Computed values

* wurtzite AlN [P6₃mc], substitutional Li on the Al site next to substitutional Si on the Al site (LiAl–SiAl), charge 0, spin 1/2, about C1 symmetry, nucleus: N with 3 Al at 1.88 to 1.89 Å and 1 Li at 2.36 Å, with the most spin: DFT-HSE06 isotropic hyperfine parameter A_iso of ¹⁴N 22.2 MHz, nitrogen-14 anisotropic hyperfine parameter (A∥ − a)/2 34.8 MHz, e²Qq/h (¹⁴N) 5.38 MHz, asymmetry parameter η 0.02, net spin within the atom's Voronoi cell 0.744 electrons, net s-electron spin within the atom's projector augmented-wave sphere 0.017 electrons
* BN [F-43m], C on N's site next to S on N's site, charge +1, spin 1/2, about Cs symmetry, nucleus: N with 4 B at 1.55 to 1.58 Å, 2.56 Å from the atom with the most spin: DD-PBE0 on HSE06 geometries isotropic hyperfine parameter A_iso of ¹⁴N 7.49 MHz, nitrogen-14 anisotropic hyperfine parameter (A∥ − a)/2 4.08 MHz, e²Qq/h (¹⁴N) 0.52 MHz, net spin within the atom's Voronoi cell 0.063 electrons
* wurtzite GaN [P6₃mc], substitutional Ca on the Ga site next to substitutional Mn on the Ga site (CaGa–MnGa), charge -1, spin 2, about Cs symmetry, nucleus: N with 1 Mn at 1.87 Å, 2 Ga at 1.91 Å and 1 Ca at 2.26 Å, 1.87 Å from the atom with the most spin: PBEsol on HSE06 geometries isotropic hyperfine parameter A_iso of ¹⁴N 0.81 MHz, nitrogen-14 anisotropic hyperfine parameter (A∥ − a)/2 -1.40 MHz, e²Qq/h (¹⁴N) -1.84 MHz, net spin within the atom's Voronoi cell 0.039 electrons